Computed values

Q: What does r2SCAN+rVV10 shifted to the HSE06 gap give for PNF$_{2}$ in Cmc2$_{1}$?
A: The refractive index n along [100] at λ = 589 nm is 1.47, the refractive index n$_{b}$ at 589 nm is 1.53 and the refractive index at 589 nm for light polarized along c is 1.63.
Experiment gives PNF2 (P21/c) a refractive index of 1.428 (at 589 nm, middle principal value, 293 K). Experiment gives PNF2 (monoclinic, P21/c) a refractive index of 1.379 (single crystal, least principal value).

Task: estimate the r2SCAN shifted to the HSE06 gap result for Na$_{2}$SrP$_{4}$O$_{12}$ in P4/nbm.
Answer: real part of the refractive index at 589 nm with the electric field perpendicular to c 1.58 and refractive index at 589 nm for light polarized along c 1.59

Task: estimate the r2SCAN shifted to the HSE06 gap result for Ra$_{2}$PdO$_{3}$ in Immm.
Answer: refractive index n along [100] at λ = 589 nm 2.13, refractive index n$_{b}$ at 589 nm 2.40 and refractive index at 589 nm for light polarized along c 2.45

Task: estimate the r2SCAN+U shifted to the HSE06 gap result for RbBiMnF$_{6}$ in P312.
Answer: real part of the refractive index at 589 nm with the electric field perpendicular to c 1.55 and refractive index at 589 nm for light polarized along c 1.50

Q: What does r2SCAN+rVV10 shifted to the HSE06 gap give for La4Se5S in Immm?
A: The refractive index n along [100] at λ = 589 nm is 2.73, the refractive index n$_{b}$ at 589 nm is 2.81 and the refractive index at 589 nm for light polarized along c is 2.73.

Q: What does r2SCAN+rVV10 shifted to the HSE06 gap give for Ba$_{2}$(H$_{2}$PO$_{3}$)$_{2}$(C$_{2}$O$_{4}$) in C2/c?
A: The refractive index n$_{b}$ at 589 nm is 1.60, the refractive index (589 nm, 9° from c) is 1.68 and the 589 nm index of refraction with vibration direction approximately normal to (100) is 1.71.

Q: What does r2SCAN shifted to the HSE06 gap give for Li$_{2}$CdSiO$_{4}$ in Pmn2$_{1}$?
A: The refractive index n along [100] at λ = 589 nm is 1.74, the refractive index n$_{b}$ at 589 nm is 1.71 and the refractive index at 589 nm for light polarized along c is 1.74.

Q: What does r2SCAN+rVV10 shifted to the HSE06 gap give for C$_{11}$H$_{14}$N$_{2}$O$_{5}$ in P2$_{1}$?
A: The refractive index (589 nm, 12° from c) is 1.63, the refractive index n$_{b}$ at 589 nm is 1.68 and the refractive index at 589 nm for light polarized at 13° to a is 1.70.

Task: estimate the r2SCAN+rVV10 shifted to the HSE06 gap result for C14H17N3O4 in P-1.
Answer: refractive index at 589 nm for light polarized at 27° to a 1.54, 589 nm refractive index along an indicatrix axis inclined at 34° to b 1.93 and refractive index (589 nm, 53° from c) 2.37

Task: estimate the r2SCAN+rVV10 shifted to the HSE06 gap result for Li$_{3}$CeSc$_{2}$Te$_{6}$ in C2/m.
Answer: n(589 nm, E ⊥ ab) 2.90, 589 nm refractive index along an indicatrix axis inclined at 19° to b 3.16 and refractive index at 589 nm for light polarized at 19° to a 3.17

Task: estimate the r2SCAN shifted to the HSE06 gap result for Na$_{3}$Np$_{4}$O$_{12}$ in C2/c.
Answer: refractive index at 589 nm for light polarized at 20° to a 2.09, refractive index n$_{b}$ at 589 nm 2.18 and refractive index (589 nm, 20° from c) 2.19

Q: What does r2SCAN+U shifted to the HSE06 gap give for Na$_{3}$Cr$_{4}$F$_{12}$ in R$\bar{3}$?
A: The real part of the refractive index at 589 nm with the electric field perpendicular to c is 1.90 and the refractive index at 589 nm for light polarized along c is 1.89.

Task: estimate the r2SCAN+U shifted to the HSE06 gap result for CeZr$_{2}$MoO$_{8}$ in Cmmm.
Answer: refractive index n along [100] at λ = 589 nm 2.43, refractive index n$_{b}$ at 589 nm 2.41 and refractive index at 589 nm for light polarized along c 2.30

Task: estimate the r2SCAN shifted to the HSE06 gap result for Li$_{2}$IrF$_{6}$ in P4$_{2}$/mnm.
Answer: real part of the refractive index at 589 nm with the electric field perpendicular to c 1.71 and refractive index at 589 nm for light polarized along c 1.91

Q: What does r2SCAN+U shifted to the HSE06 gap give for Mn2ScTaO6 in P21/c?
A: The refractive index (589 nm, 52° from c) is 2.14, the refractive index n$_{b}$ at 589 nm is 2.17 and the refractive index at 589 nm for light polarized at 17° to a is 2.17.

Task: estimate the r2SCAN+rVV10 shifted to the HSE06 gap result for Ga$_{2}$CrS$_{4}$ in P$\bar{1}$.
Answer: 589 nm refractive index along an indicatrix axis inclined at 41° to b 2.23, refractive index (589 nm, 31° from c) 2.50 and refractive index at 589 nm for light polarized at 6° to a 2.52

Task: estimate the r2SCAN+rVV10 shifted to the HSE06 gap result for K$_{2}$LaCeTe$_{4}$ in P2/m.
Answer: n(589 nm, E ⊥ ab) 2.34, refractive index n$_{b}$ at 589 nm 2.52 and refractive index n along [100] at λ = 589 nm 2.53

Task: estimate the r2SCAN+rVV10 shifted to the HSE06 gap result for C12H16N2O4 in P-1.
Answer: refractive index at 589 nm for light polarized at 40° to a 1.53, 589 nm refractive index along an indicatrix axis inclined at 37° to b 2.07 and refractive index (589 nm, 17° from c) 2.09

Q: What does r2SCAN shifted to the HSE06 gap give for Bi$_{3}$BO$_{6}$ in Pnma?
A: The refractive index n along [100] at λ = 589 nm is 2.36, the refractive index n$_{b}$ at 589 nm is 2.44 and the refractive index at 589 nm for light polarized along c is 2.35.

Q: What does r2SCAN shifted to the HSE06 gap give for Sr$_{2}$GdSbO$_{6}$ in P2$_{1}$/c?
A: The refractive index at 589 nm nearly normal to the ab plane is 1.92, the refractive index n$_{b}$ at 589 nm is 1.92 and the refractive index at 589 nm for light polarized at 7° to a is 1.93.

Task: estimate the r2SCAN shifted to the HSE06 gap result for Gd(SO3)F in P21/m.
Answer: 589 nm index of refraction with vibration direction approximately normal to (100) 1.54, refractive index n$_{b}$ at 589 nm 1.63 and refractive index (589 nm, 6° from c) 1.67

Task: estimate the r2SCAN shifted to the HSE06 gap result for NaLu(SO4)2 in P21/m.
Answer: refractive index n$_{b}$ at 589 nm 1.63, refractive index at 589 nm for light polarized at 32° to a 1.63 and refractive index (589 nm, 39° from c) 1.68

Task: estimate the r2SCAN+rVV10 shifted to the HSE06 gap result for ordered Mg$_{0.5}$Cd$_{0.5}$Te in P3m1.
Answer: real part of the refractive index at 589 nm with the electric field perpendicular to c 3.14 and refractive index at 589 nm for light polarized along c 3.36

Q: What does r2SCAN shifted to the HSE06 gap give for BaIn$_{2}$HfF$_{8}$ in P2/m?
A: The refractive index (589 nm, 13° from c) is 1.71, the refractive index n$_{b}$ at 589 nm is 1.82 and the refractive index at 589 nm for light polarized at 16° to a is 1.85.